Calculated properties

amorphous In-Zn oxide (In:Zn = 1:5), O atom (bonded to 1 In and 3 Zn; 3.51 Å from the defect) at an O vacancy (charge +2; the missing O was bonded to 3 In; nearest metals In at 2.1 Å, In at 2.3 Å, In at 2.9 Å, Zn at 2.9 Å and Zn at 3.1 Å) | LAK on r2SCAN geometries (remark: such values missed their lab check; a learned potential made the glass; includes a lasting rearrangement of the glass) | electric quadrupole coupling constant C_Q of the O-17 nucleus 1.48 MHz